Calculations on Al(CH3)2* + MoOCl4* → Al(CH3)2Cl* + MoOCl3* on Mo(110) with optB88-vdW//rev-vdW-DF2 (remark: the same calculation in rev-vdW-DF2 missed its lab check; the path may rise further; only an estimate, as no saddle converged; further bonds break past the saddle) yield a transition-state energy relative to the separately adsorbed reactants of 0.30 eV.
Calculations on the reaction CH2CHCCH2O* + O* → CHCHCCH2O* + OH* on Ru(10-11) with r2SCAN+rVV10//rev-vdW-DF2 (remark: the same calculation in rev-vdW-DF2 missed its lab check) yield a transition-state energy relative to the separately adsorbed reactants of 1.31 eV.